With rev-vdW-DF2, we obtain for the (110) surface of MgPt8 (space group I4/mmm) (5.9 Å film) a work function of 5.76 eV. Calculations on the (10-11) surface of HfNiSi (space group R-3m) (7.0 Å film) with HSE06 yield a work function of 3.98 eV. Calculations on a (100) film of TiSiSb (about 9 Å thick (on the ordered crystal's own axes), with Hf for the outermost Ti) with r²SCAN yield a work function of 4.07 eV. Calculations on Ag4Al3 (001) (space group C2/m) (thickness t = 13.0 Å) with HSE12s yield a work function of 3.89 eV. Calculations on a (111) slab of Mn3Rh (thickness ~8 Å, Ir replacing the outermost Mn atoms) with rVV10 yield a work function of 5.33 eV. With HSE06, we obtain for AsP5Y6 (010) (space group C2/m) (thickness t = 6.0 Å) a work function of 3.82 eV. With HSE12s+SOC, we obtain for the (110) surface of InTeS (space group Cmcm) (11.3 Å film) a work function of 4.99 eV. With HSE06, we obtain for ordered Hf0.8Zr0.2C (001) (space group I4/m) (thickness t = 9.2 Å) (remark: doubtful) a work function of 3.98 eV. Calculations on the (100) surface of InBi3Te4 (space group I4/mmm) (12.8 Å film) with PBEsol yield a work function of 4.11 eV. Calculations on the (100) surface of Zr2IrPtSi2 (space group Pmn21) (3.9 Å film) with r²SCAN yield a work function of 4.24 eV. Calculations on the (100) surface of Ba2Sc2Sb2P (space group I4/mmm) (9.8 Å film) with PBEsol yield a work function of 2.61 eV. With PBEsol, we obtain for AsClCu2 (11-20) (space group P3m1) (thickness t = 6.6 Å) a work function of 5.25 eV. Calculations on the (10-10) surface of Mg2RhSi (space group P63/mmc) (10.8 Å film) with HSE03 yield a work function of 3.63 eV. Calculations on TaTiW2 (110) (space group F-43m) (thickness t = 4.5 Å) with HSE06 yield a work function of 4.59 eV. With r²SCAN, we obtain for the (10-10) surface of Sc4Pd2CuIn (space group R-3m) (5.4 Å film) a work function of 3.45 eV. With r²SCAN, we obtain for molybdenum monoarsenide (11-20) (space group P-6m2) (thickness t = 8.3 Å) a work function of 4.61 eV. With r²SCAN+SOC, we obtain for C2GaGeMo4 (11-20) (space group P-6m2) (thickness t = 6.2 Å) a work function of 4.10 eV. With PBEsol, we obtain for Co3GaSc2 (10-10) (space group P63/mmc) (thickness t = 4.3 Å) a work function of 3.38 eV. Calculations on Co2MoSi3Ti3 (010) (space group Amm2) (thickness t = 21.5 Å) with optPBE-vdW yield a work function of 4.23 eV. With vdW-DF-cx, we obtain for CoP2SrV (100) (space group I-4m2) (thickness t = 7.6 Å) a work function of 3.92 eV. With r²SCAN, we obtain for a (111) slab of BPd6Zn2 (slab thickness of about 9 Å, indexed in the ordered cell, Pd atoms nearest the surface replaced with Rh) a work function of 4.80 eV. With GAM, we obtain for Ta4Ti4W3 (110) (space group C2/m) (thickness t = 13.4 Å) a work function of 4.18 eV. With HSE06, we obtain for BaGe2PdSi (100) (space group I4mm) (thickness t = 4.5 Å) a work function of 3.53 eV. Calculations on the (11-20) surface of Co5Pd3 (space group R3m) (5.2 Å film) with r²SCAN yield a work function of 4.49 eV. Calculations on InRhZnZr (110) (space group F-43m) (thickness t = 9.1 Å) with r²SCAN+SOC yield a work function of 4.18 eV. Calculations on Pd2Se3Sn (0001) (space group P-3m1) (thickness t = 5.0 Å) with PBEsol yield a work function of 4.25 eV. Calculations on the (11-20) surface of PdSn (space group P63/mmc) (4.1 Å film) with EV93 yield a work function of 4.16 eV. Calculations on the (100) surface of YZrAs (space group I4/mmm) (4.0 Å film) with r²SCAN yield a work function of 3.45 eV. Calculations on Al2Nb2Ti3 (0001) (space group R-3m) (thickness t = 13.3 Å) with LDA yield a work function of 3.47 eV. Calculations on Ta substituting for W in a sheet of WOF3 (1 in 4) with PBEsol yield a work function of 5.59 eV. Calculations on Ga2Mo2Ti (100) (space group P4/mbm) (thickness t = 6.7 Å) with r²SCAN yield a work function of 4.28 eV. With GAM, we obtain for a (100) slab of Co2NiW (approximately 9 Å in thickness, {110}-oriented with respect to the parent tetragonal axes) a work function of 4.58 eV.